{"formula": "Hf₄Co₇Ge₆", "sg": "Im3̄m", "case": "+1.5% (110) biaxial strain, out-of-plane dimension fixed", "xc": "rev-vdW-DF2", "mean density of states in a window of roughly ±0.4 eV centred on EF [states/eV per atom]": 0.510}
{"formula": "TiSi5C5Sn", "sg": "P3m1", "xc": "PBE", "mean density of states in a window of roughly ±0.4 eV centred on EF [states/eV per atom]": 0.217, "spin polarisation in the vicinity of the Fermi level [%]": 12.45, "largest single-site spin moment (m_max) [μB]": 0.291}
{"formula": "TaNbSe5", "sg": "Cmcm", "case": "at 3 GPa", "xc": "PBE", "mean density of states in a window of roughly ±0.4 eV centred on EF [states/eV per atom]": 0.481}
{"formula": "SrScCu10", "sg": "P6/mmm", "xc": "optB88-vdW", "mean density of states in a window of roughly ±0.4 eV centred on EF [states/eV per atom]": 0.514}